Computed values

1. tetragonal P4mm PbTiO3(001) ferroelectric capacitor with Pt(001) electrodes under short-circuit boundary conditions, 17 cation planes thick, ending in TiO2, fcc Pt strained to fit the film, abrupt single-domain model, with Sn in place of all the outermost cations at its top interface, polarized away from the top interface: r²SCAN+rVV10 (remark: the same calculation in HSE06 missed its lab check) Φ_n (P pointing away from the interface) 0.72 eV, E_C − E_F at the interface that the polarisation points towards 0.54 eV, p-type Schottky barrier with polarisation pointing away from the interface 1.33 eV, hole barrier height for polarization directed toward the interface 1.50 eV
2. short-circuited Ru(0001)/Pca2_1-Hf0.5Zr0.5O2(111)/Ru(0001) heterostructure, single-domain ordered-alloy slab with 6 cation planes, hexagonal close-packed ruthenium strained to match it, abrupt contacts, P = 0 for cubic fluorite, oxygen excess of 1/4 per outermost cation at the top contact, P directed away from it: r²SCAN+rVV10 (remark: the same calculation in HSE06 missed its lab check) Φ_n (P pointing away from the interface) 1.90 eV, E_C − E_F at the interface that the polarisation points towards 2.05 eV, p-type Schottky barrier with polarisation pointing away from the interface 2.68 eV, hole barrier height for polarization directed toward the interface 2.53 eV
3. short-circuited Mo(110)/Pca2_1-Hf0.5Zr0.5O2(001)/Mo(110) heterostructure, 8 cation layers thick, ordered alloy, bcc Mo strained to match the film, abrupt single-domain model, polarization referenced to cubic fluorite, top interface with all outermost cations replaced by La and 1/2 O removed per outermost cation, polarization pointing toward that interface: PBEsol with a finer k-mesh on r²SCAN+rVV10 geometries (remark: the same calculation in HSE06 missed its lab check) Φ_n (P pointing away from the interface) 1.36 eV, E_C − E_F at the interface that the polarisation points towards 1.30 eV, p-type Schottky barrier with polarisation pointing away from the interface 2.66 eV, hole barrier height for polarization directed toward the interface 2.72 eV